In2Al2As3Sb (Amm2, orthorhombic), Zn_Al defect, 25% Zn substitution
functional: PBEsol
computed gap between filled and empty levels: 0.000 eV

VTeSe4 (P-1, triclinic), nanosheet, number of layers: 1
functional: HSE06+D3(BJ)
computed smallest direct gap: 0.421 eV

intermetallic Ca3LaAu4 (Im-3m, cubic), Ca_i^0 defect, supercell size: 32 atoms, reference: pure elements
functional: r²SCAN+SOC
remark: doubtful: it includes the strain energy of another functional's geometry
formation energy: 2.48 eV

LaY4Se5 (lanthanum yttrium selenide) (R-3m, rhombohedral), (11-20)-oriented surface, slab thickness = 4.0 Å
functional: PBEsol
density of states within about 0.2 eV of the Fermi level: 0.947 states/eV per atom